DFT results

Ag4PdF7 in P1 | DFT (r2SCAN) | spontaneous magnetization: 0.068 T